First-principles data

Compound, Space group, Case, Theory, Calculated Eg [eV]
PtAgCuZn, Pmm2, "(110) surface, 11.2 Å film", PBEsol, 0.00